First-principles data

formula & space group & method & mean distance from As to its 6 nearest neighbours [Å] & mean distance from P to its 6 nearest neighbours [Å] \\
\hline
ordered AlAs$_{0.1}$P$_{0.7}$Sb$_{0.2}$ & #6 & GGA-PBEsol & 2.584 & 2.522 \\